First-principles data

When V_As near the Al2O3/As-terminated In0.5Ga0.5As(001) interface (3.8 Å into the In0.5Ga0.5As from interface 1, the upper As-terminated (001) face of In0.5Ga0.5As against Al2O3, at a site bonded to 2 Ga + 2 In) is calculated with r2SCAN meta-GGA (remark: one site in one model; one charge is only metastable; includes a wider rearrangement of the stack; not converged with the cell's size; the same calculation in HSE06 missed its lab check), the transition level above valence band of In0.5Ga0.5As (+1/-1) is 0.26 eV and the transition level above valence band of In0.5Ga0.5As (-1/-2) is 0.54 eV.